compound  system  theory  remark  E_VBM − E_vac for the upper half of the slab [eV]  local LUMO energy in the slab's upper half (vacuum level as zero) [eV]
Br-covered Si(100) at 5.1 Br atoms/nm², starting from the clean p(2×2) buckled-dimer surface  1.18 nm² surface cell  r²SCAN+rVV10  this method missed its lab check on level shifts  -5.84  -4.83
initially bare amorphous HfO2 surface after substitution of 2 Br for each of 0.8 O atoms per nm²  1.20 nm² surface cell  HSE06//r²SCAN+rVV10  one patch of a glass that a learned potential made  -7.80  -2.83
GaN(10-10), bare before modification, with each of 4.1 N per nm² replaced by 3 Cl  0.99 nm² surface cell  r²SCAN+rVV10  a rebuilt layer, which a real surface needn't reach  -7.14  -4.40
HF/InP(110) (2.0 molecules nm⁻² adsorbed on the clean surface)  1.47 nm² surface cell  r²SCAN+rVV10  a rebuilt layer, which a real surface needn't reach; this method missed its lab check on level shifts  -5.28  -3.77
a rearranged form of amorphous SiO2 with free OH, after adsorbing 4.1 HCl per nm²  1.45 nm² cell  r²SCAN+rVV10  a rebuilt layer, which a real surface needn't reach; one patch of a glass that a learned potential made  -8.30  -2.09
hydroxylated β-Ga2O3(010), with 5.8 terminal OH and 5.8 bridging OH per nm², after replacing 11.6 OH per nm² by Br  1.37 nm² cell  r²SCAN+rVV10  a rebuilt layer, which a real surface needn't reach  -7.65  -4.99
AlN(10-10), with one OH on each top Al and one H on each top N, after adsorbing 2.2 HF per nm²  0.93 nm² surface cell  r²SCAN+rVV10  a rebuilt layer, which a real surface needn't reach; the starting surface has a lower form  -6.08  -1.12
4H-SiC(0001), with one H on each top Si atom, after adsorbing 3.1 HF per nm²  0.98 nm² surface cell  r²SCAN+rVV10  a rebuilt layer, which a real surface needn't reach; on the hexagonally stacked one of this polytype's two terraces; this method missed its lab check on level shifts  -6.19  -3.48
surface formed by adsorbing 0.8 HF per nm² on fluorinated rutile SnO2(110) with terminal and bridging F coverages of 4.7 and 4.7 nm⁻², respectively  1.29 nm² surface cell  HSE06//r²SCAN+rVV10  sensitive to the slab's thickness  -10.95  -7.66
initially bare β-Si3N4(10-10), after adsorbing 4.5 Cl per nm²  1.32 nm² cell  HSE06//r²SCAN+rVV10  a rebuilt layer, which a real surface needn't reach  -7.28  -3.18
initially bare rutile TiO2(110), after adsorbing 1.7 HCl per nm²  1.15 nm² cell  r²SCAN+rVV10  sensitive to the slab's thickness  -7.92  -5.39
F-substituted α-Al2O3(0001) (initially bare, 5.1 O replaced per nm², 2 F per replaced O)  1.37 nm² surface cell  r²SCAN+rVV10  -  -8.28  -2.11